* Co2BC3 [Fmmm]: DFT-LDA calculated band gap 0.0 eV
* V$_{2}$Cu$_{2}$Se$_{3}$S$_{3}$ [Pm], under uniaxial strain of -0.75% in the [001] direction: rev-vdW-DF2 density of states within about 0.2 eV of the Fermi level 0.589 states/eV per atom, energy relative to the unstrained cell 0.315 meV/atom, uniaxial stress, positive in tension -0.770 GPa
* HgZn$_{2}$Te$_{3}$ [P1], under uniaxial strain of -2.4% in the [001] direction: HSE06 hybrid DFT calculated band gap 0.7 eV
* C$_{10}$H$_{24}$Cu$_{2}$N$_{4}$O$_{8}$ [P$\bar{1}$], at 2 GPa: LDA+U (remark: not the ground state; doubtful) electron effective mass 4.25 electron masses
* Y2SbTe [Fd-3m]: PET-MAD-S 1.6 (machine-learned potential) formation energy -1.5 eV per atom
* FeMnNbSc [P4$_{2}$/mmc], +4.5% (001) biaxial strain, out-of-plane dimension fixed: LDA (VWN) magnetic moment 0.1 μB per atom
* Al4InGaP4As2 [Cm]: B3LYP calculated band gap 2.8 eV
* In$_{3}$ZnAsSe$_{4}$ [P1]: PET-MAD-S 1.6+D3(BJ) (machine-learned potential) formation energy -0.7 eV per atom